Task: estimate the r2SCAN+U+rVV10 result for CdMn2O4 in I41/amd.
Answer: density 5.72 g/cm³ and energy above competing phases -17 meV/atom

Task: estimate the r2SCAN result for BaFe(CO₃)₂ in R3̄.
Answer: volume 12.5 Å³/atom

Task: estimate the PBEsol+DMFT at 600 K with a fixed double counting, paramagnetic result for the Co-Ni-In compound CoNi₈In₅ in Amm2 (double counting: fixed, kelvin: 600).
Answer: paramagnet's gap by DMFT 0.0 eV, mass enhancement by DMFT 3.2, electronic heat capacity coefficient γ by DMFT, per formula unit 88.4 mJ/(mol K²), paramagnet's largest lasting local moment along one axis by DMFT 1.3 μB and largest instantaneous local moment along one axis by DMFT 1.74 μB

Q: What does r2SCAN give for the Co-Rh-Pt compound Co₆RhPt in P6̄m2?
A: The density is 11.45 g/cm³, the cohesive energy is 4.98 eV/atom and the states at Fermi level is 0.809 per eV per atom.